PBEsol gives a freestanding sheet of HfSn2Te3S2Se an E_vac − EF of 5.53 eV.
PBE predicts that a (100) slab of monoclinic Ti2SiGe in C2/m (8.9 Å film) has an E_vac − EF of 3.73 eV.